We ran transition-state theory on optB88-vdW//r²SCAN+rVV10 on the reaction InMe3 → InMe2* + Me* (InMe3 = trimethylindium) at a full inhibitor layer of aniline (bound by aniline → C6H6N* + ½ H2; 2.6 per nm²), less one molecule per cell, on clean (110) facet of Mo (1.54 nm² slab cell, gas phase at 10 Pa) (remark: not checked against measurements; an upper limit; with estimated vibrations) and found that its log10 of the reactive sticking probability at 250 °C is 0.0.
We ran RPBE//rev-vdW-DF2 on AlFI2(ads) → AlI2(ads) + F(ads) on Al-terminated Al3Ti(110) and found that its energy barrier for the surface reaction from the adsorbed initial state is 0.46 eV and its saddle-point energy with respect to the gaseous reactant is -1.03 eV.
When H atoms randomly occupying interstitial sites in moly disilicide in No. 139 (c = 5.8/100 per lattice site) is calculated with r²SCAN on PBEsol geometries, the density of states at the Fermi level is 0.19 states/(eV atom).
We ran PBEsol + transition-state theory with r²SCAN vibrations on a lone aluminum atom adsorbed on the (111) plane of its own fcc crystal (Al) (unreconstructed surface) (remark: the same calculation in r2SCAN missed its lab check; the barrier is too low for transition-state theory) and found that its log10 of the defect diffusivity in cm²/s at 300 °C is -3.2, its log10 of the mass-transport surface diffusion coefficient multiplied by layer thickness (δD, cm³/s) at 100 °C is -23.6, its log10 of the mass-transport surface diffusion coefficient multiplied by layer thickness (δD, cm³/s) at 300 °C is -18.8 and its log10 of the mass-transport surface diffusion coefficient multiplied by layer thickness (δD, cm³/s) at 400 °C is -17.5.
When gaseous TiHF (name: fluorohydridotitanium) is calculated with ωB97M-V//ωB97X-D3(BJ) (remark: not checked against measurements; a ground state's spin is unsure; spin-contaminated), the EA_adiab is 0.67 eV and the VDE of the anion is 0.69 eV.
When Pb in Fm-3m is calculated with PBEsol + Boltzmann transport (remark: the lattice has imaginary phonons at 295 K in one or more functionals), the intrinsic (phonon-limited) resistivity ρ at 295 K is 11.0 μΩ-cm, the intrinsic (phonon-limited) resistivity ρ at 373 K is 13.9 μΩ-cm and the intrinsic (phonon-limited) resistivity ρ at 673 K is 25.2 μΩ-cm.
We ran r²SCAN+rVV10 on a free-standing (100) film of 6 cation layers cut from θ (C2/m) Al2O3 (indexed on a 11.8 × 2.9 × 5.6 Å cell, 2×1 cell, with 2 × (O replaced by 2 F) on each face per 33 Å² cell) (remark: not checked against measurements; the k-mesh can miss a band edge) and found that its ionization energy averaged over both surfaces is 8.96 eV, its electron affinity averaged over both surfaces is 3.44 eV and its calculated band gap E_g (counting any surface states) is 5.52 eV.
When an O vacancy holding one H in amorphous In-Ga oxide (In:Ga = 3:1) (charge -1, with H bonded to In at 1.70 Å, In at 2.03 Å, and 2.30 Å from the nearest O) is calculated with DFT (r2SCAN) (remark: a learned potential made the glass; this method's wavenumbers just missed their lab check), the highest harmonic vibrational frequency of H is 1898 cm-1 and the Bader charge of H is -0.37 e.
When the gas-phase dissociative ionization e⁻ + BeMe → Be + CH3⁺ + 2 e⁻ is calculated with ωB97M-V//ωB97X-D3(BJ) (remark: not checked against measurements), the thermochemical threshold E_th(0 K) is 11.84 eV.
When the reaction CH3CH2CH3* → CH3CH2CH2* + H* on Al/Co-terminated CoAl(110) is calculated with RPBE//rev-vdW-DF2 (remark: the reactant is unbound in this method, so this means little), the energy barrier for the surface reaction from the adsorbed initial state is 0.87 eV.
We ran RPBE//r²SCAN+rVV10 on the reaction C6H4N3* + H2 → benzotriazole + H* at a full inhibitor layer of benzotriazole (bound by benzotriazole → C6H4N3* + ½ H2; 4.7 per nm²) on clean (111) facet of Cu (1.48 nm² supercell) (remark: r2SCAN+rVV10 missed its lab check on layers' densities and losses; other bonds change too) and found that its ΔE, separated reactants → separated products is -1.75 eV and its energy cost of desorbing the volatile by-product is -1.39 eV.
We ran hybrid DFT (HSE06) on interstitial Ga in InGaZnO4 in P2/m (with its cations ordered, net spin 0 μB at charge +3 and 1 μB at charge +2, in a metastable form at charge +3) (remark: the same atoms are lower as another defect; one charge is never the lowest (negative U)) and found that its (+2/+3) charge transition level above the VBM is 2.61 eV and its (+2/+3) charge transition level below the CBM is 0.41 eV.